{"formula": "HfNb₄MoSn₂", "sg": "P4̄m2, no. 115", "xc": "DFT (PBEsol)", "logarithmic average phonon frequency ω_log [meV]": 12.5, "clean-limit London penetration depth [nm]": 110, "clean-limit coherence length [nm]": 4, "spread of SC gap Δ(k) over the FS [%]": 39, "product λ⟨ω²⟩ of EPC constant and mean square phonon frequency [meV²]": 440}
{"formula": "antiperovskite Ti3InC", "sg": "Pm-3m", "xc": "DFT (PBEsol)", "logarithmic average phonon frequency ω_log [meV]": 21.9, "product λ⟨ω²⟩ of EPC constant and mean square phonon frequency [meV²]": 213}
{"formula": "ScBeSi", "sg": "P6̄m2, no. 187", "xc": "DFT (PBEsol)", "logarithmic average phonon frequency ω_log [meV]": 32.8, "product λ⟨ω²⟩ of EPC constant and mean square phonon frequency [meV²]": 401}
{"formula": "ZrNb₃", "sg": "P4/nmm, no. 129", "xc": "DFT (PBEsol)", "logarithmic average phonon frequency ω_log [meV]": 11.2, "clean-limit London penetration depth [nm]": 53, "clean-limit coherence length [nm]": 9, "spread of SC gap Δ(k) over the FS [%]": 17, "product λ⟨ω²⟩ of EPC constant and mean square phonon frequency [meV²]": 362}
{"formula": "Li₃ZrP₂", "sg": "P3̄m1, no. 164", "xc": "DFT (PBEsol)", "logarithmic average phonon frequency ω_log [meV]": 18.3, "clean-limit London penetration depth [nm]": 56, "clean-limit coherence length [nm]": 483, "spread of SC gap Δ(k) over the FS [%]": 69, "product λ⟨ω²⟩ of EPC constant and mean square phonon frequency [meV²]": 285}
{"formula": "Na₂AgSn", "sg": "F4̄3m, no. 216", "xc": "DFT (PBEsol)", "logarithmic average phonon frequency ω_log [meV]": 8.0, "clean-limit London penetration depth [nm]": 46, "clean-limit coherence length [nm]": 4751, "product λ⟨ω²⟩ of EPC constant and mean square phonon frequency [meV²]": 41}
{"formula": "ZrBeSi", "sg": "P6₃/mmc, no. 194", "xc": "DFT (r2SCAN)", "logarithmic average phonon frequency ω_log [meV]": 30.1, "twice the first moment of the Eliashberg function α²F(ω) in r2SCAN [meV²]": 169}
{"formula": "LiBa2Cd", "sg": "Fm-3m", "xc": "DFT (PBEsol)", "logarithmic average phonon frequency ω_log [meV]": 7.1, "clean-limit London penetration depth [nm]": 64, "clean-limit coherence length [nm]": 630, "product λ⟨ω²⟩ of EPC constant and mean square phonon frequency [meV²]": 57, "clean-limit depairing current density [MA/cm²]": 4}
{"formula": "AuPbBi", "sg": "I4mm", "xc": "DFT (PBEsol)", "logarithmic average phonon frequency ω_log [meV]": 4.1, "clean-limit London penetration depth [nm]": 47, "clean-limit coherence length [nm]": 127, "spread of SC gap Δ(k) over the FS [%]": 36, "product λ⟨ω²⟩ of EPC constant and mean square phonon frequency [meV²]": 39}
{"formula": "CaRh₂Sn", "sg": "Fm3̄m, no. 225", "xc": "DFT (PBEsol)", "logarithmic average phonon frequency ω_log [meV]": 13.7, "product λ⟨ω²⟩ of EPC constant and mean square phonon frequency [meV²]": 26}
{"formula": "Zr₃Cd", "sg": "P4/mmm, no. 123", "xc": "DFT (PBEsol)", "logarithmic average phonon frequency ω_log [meV]": 13.2, "clean-limit London penetration depth [nm]": 58, "clean-limit coherence length [nm]": 207, "spread of SC gap Δ(k) over the FS [%]": 54, "product λ⟨ω²⟩ of EPC constant and mean square phonon frequency [meV²]": 133}
{"formula": "HfTaTc", "sg": "I4mm", "xc": "DFT (PBEsol)", "logarithmic average phonon frequency ω_log [meV]": 16.6, "product λ⟨ω²⟩ of EPC constant and mean square phonon frequency [meV²]": 97}
{"formula": "PbThTe", "sg": "I4/mmm, no. 139", "xc": "DFT (PBEsol)", "logarithmic average phonon frequency ω_log [meV]": 4.1, "product λ⟨ω²⟩ of EPC constant and mean square phonon frequency [meV²]": 23}
{"formula": "Ba₂PdHg", "sg": "Fm3̄m, no. 225", "xc": "DFT (PBEsol)", "logarithmic average phonon frequency ω_log [meV]": 5.2, "clean-limit London penetration depth [nm]": 50, "clean-limit coherence length [nm]": 382, "spread of SC gap Δ(k) over the FS [%]": 35, "product λ⟨ω²⟩ of EPC constant and mean square phonon frequency [meV²]": 29}
{"formula": "L12 LiAu₃", "xc": "DFT (PBEsol)", "logarithmic average phonon frequency ω_log [meV]": 8.6, "product λ⟨ω²⟩ of EPC constant and mean square phonon frequency [meV²]": 49}
{"formula": "SrCu₂", "sg": "P6/mmm, no. 191", "xc": "DFT (PBEsol)", "logarithmic average phonon frequency ω_log [meV]": 11.9, "product λ⟨ω²⟩ of EPC constant and mean square phonon frequency [meV²]": 36}
{"formula": "Li₃In", "sg": "Fm3̄m, no. 225", "xc": "DFT (PBEsol)", "logarithmic average phonon frequency ω_log [meV]": 12.2, "clean-limit London penetration depth [nm]": 37, "clean-limit coherence length [nm]": 760, "spread of SC gap Δ(k) over the FS [%]": 26, "product λ⟨ω²⟩ of EPC constant and mean square phonon frequency [meV²]": 252}
{"formula": "PaGe", "sg": "Fm3̄m, no. 225", "xc": "DFT (PBEsol)", "logarithmic average phonon frequency ω_log [meV]": 13.5, "product λ⟨ω²⟩ of EPC constant and mean square phonon frequency [meV²]": 35}
{"formula": "LiIrBe₂", "sg": "Fm3̄m, no. 225", "xc": "DFT (PBEsol)", "logarithmic average phonon frequency ω_log [meV]": 18.6, "clean-limit London penetration depth [nm]": 30, "clean-limit coherence length [nm]": 1016, "product λ⟨ω²⟩ of EPC constant and mean square phonon frequency [meV²]": 528}
{"formula": "La", "sg": "R3̄m, no. 166", "xc": "DFT (PBEsol)", "logarithmic average phonon frequency ω_log [meV]": 6.3, "clean-limit London penetration depth [nm]": 85, "clean-limit coherence length [nm]": 20, "spread of SC gap Δ(k) over the FS [%]": 22, "product λ⟨ω²⟩ of EPC constant and mean square phonon frequency [meV²]": 74}
{"formula": "CaRuSi", "sg": "P4/nmm, no. 129", "xc": "DFT (PBEsol)", "logarithmic average phonon frequency ω_log [meV]": 18.8, "product λ⟨ω²⟩ of EPC constant and mean square phonon frequency [meV²]": 124}
{"formula": "Pd₃Al₂", "sg": "I4/mmm, no. 139", "xc": "DFT (PBEsol)", "logarithmic average phonon frequency ω_log [meV]": 13.2, "product λ⟨ω²⟩ of EPC constant and mean square phonon frequency [meV²]": 103}
{"formula": "LuZrPd₂", "sg": "Fm3̄m, no. 225", "xc": "DFT (PBEsol)", "logarithmic average phonon frequency ω_log [meV]": 7.0, "clean-limit London penetration depth [nm]": 54, "clean-limit coherence length [nm]": 111, "spread of SC gap Δ(k) over the FS [%]": 35, "product λ⟨ω²⟩ of EPC constant and mean square phonon frequency [meV²]": 70}
{"formula": "BaCu2P2", "sg": "I4/mmm", "xc": "DFT (PBEsol)", "logarithmic average phonon frequency ω_log [meV]": 14.5, "clean-limit London penetration depth [nm]": 52, "clean-limit coherence length [nm]": 475, "spread of SC gap Δ(k) over the FS [%]": 55, "product λ⟨ω²⟩ of EPC constant and mean square phonon frequency [meV²]": 211}